crystal & space group & system & functional & average DOS within approximately ±0.2 eV of the Fermi level [states/eV per atom] \\
\hline
Ag13In2 & P-1 & (100) surface, 9.9 Å film & HSE06 hybrid DFT & 0.239 \\